Simulation summary

At the r2SCAN meta-GGA level, HfTa3Ga4Sb4 (I4mm, tetragonal) shows a lowest zone-center optical phonon frequency (negative if imaginary) of 78.12 cm⁻¹.
At the HSE12s level, LaAgMgGa4 (P4/mmm, tetragonal) shows a lowest zone-center optical phonon frequency (negative if imaginary) of 49.69 cm⁻¹.
According to DFT (PBEsol), Ga4N3As (P3m1) (+1.5% uniaxial strain along [1-100]) has a lowest zone-center optical phonon frequency (negative if imaginary) of 50.59 cm⁻¹.
According to r2SCAN meta-GGA, ZrGa2Al3 (P-4m2, tetragonal) has a lowest zone-center optical phonon frequency (negative if imaginary) of 93.50 cm⁻¹.
At the HSE06 hybrid DFT level, Ru2AlSi (Fm-3m, cubic) (-0.5% uniaxial strain along [110]) shows a lowest zone-center optical phonon frequency (negative if imaginary) of 218.6 cm⁻¹.
At the r2SCAN meta-GGA level, infinite-layer SrCuO2 (P4/mmm) (+1.6% biaxial strain in the (001) plane, other dimensions held) shows a lowest zone-center optical phonon frequency (negative if imaginary) of 145.9 cm⁻¹.
According to DFT (PBEsol), MgZrZn (P4/nmm, tetragonal) (+2.4% biaxial strain in the (001) plane) has a lowest zone-center optical phonon frequency (negative if imaginary) of 72.78 cm⁻¹.
According to PET-MAD-S 1.6 (machine-learned potential), B2Ga2Al3As7 (R3m, rhombohedral) has a lowest zone-center optical phonon frequency (negative if imaginary) of 43.17 cm⁻¹.
At the PET-OMat-S (machine-learned potential) level, Cd4MgHgSe5Te (Cm) shows a lowest zone-center optical phonon frequency (negative if imaginary) of 24.44 cm⁻¹.
At the r2SCAN+D3(BJ) level, 2H-WS2 (P63/mmc) (-4.5% uniaxial strain along [1-100]) shows a lowest zone-center optical phonon frequency (negative if imaginary) of 25.23 cm⁻¹.
At the MACE-MPA-0 (machine-learned potential) level, α-Ti (-0.5% uniaxial strain along [11-20]) shows a lowest zone-center optical phonon frequency (negative if imaginary) of 110.3 cm⁻¹.
At the vdW-DF-C09 level, PtSi2 (Fm-3m, cubic) shows a lowest zone-center optical phonon frequency (negative if imaginary) of 252.4 cm⁻¹.
According to r2SCAN+D3(BJ), Li2MgI4 (Cmmm, orthorhombic) has a lowest zone-center optical phonon frequency (negative if imaginary) of 53.84 cm⁻¹, an average high-frequency dielectric constant of 3.893 and a directionally averaged long-wavelength refractive index of 1.973.
At the PET-OMAD-S (machine-learned potential) level, La2Ag2O5 (C2/m, monoclinic) (at 4 GPa) shows a lowest zone-center optical phonon frequency (negative if imaginary) of 63.43 cm⁻¹.
At the PET-MAD-S 1.6+D3(BJ) (machine-learned potential) level, VNIBr3 (P-1, triclinic) (on the lattice of VNICl3) shows a lowest zone-center optical phonon frequency (negative if imaginary) of 45.53 cm⁻¹.
According to r2SCAN meta-GGA, AgGaCl3Br (P1, triclinic) (-1% uniaxial strain along [100]) has a lowest zone-center optical phonon frequency (negative if imaginary) of 26.19 cm⁻¹.